First-principles data

With r2SCAN meta-GGA, we obtain for ZrTi₂Fe₉ (R3̄m, no. 166) a mass per unit volume of 7.08 g/cc, a formation energy with respect to competing phases of 25 meV atom⁻¹, a cohesive energy Ec of 4.89 eV atom⁻¹ and a DOS(EF) of 0.37 per eV per atom.
With r2SCAN+rVV10, we obtain for ScIn₃S₆ (I4₁/amd, no. 141) a mass per unit volume of 4.13 g/cc, a formation energy with respect to competing phases of 26 meV atom⁻¹ and a cohesive energy Ec of 4.17 eV atom⁻¹.
Calculations on LiMnTiO₄ (C2/c, no. 15) with r2SCAN meta-GGA yield a mass per unit volume of 3.93 g/cc, a formation energy with respect to competing phases of 25 meV atom⁻¹ and a cohesive energy Ec of 5.64 eV atom⁻¹.
Calculations on MgPdF₆ (Fm3̄m, no. 225) with r2SCAN meta-GGA yield a mass per unit volume of 3.49 g/cc, a formation energy with respect to competing phases of 52 meV atom⁻¹ and a cohesive energy Ec of 3.69 eV atom⁻¹. Measurements on MgPdF6 (LiSbF6 type, R-3) find a density of 4.21 g/cm³ (X-ray).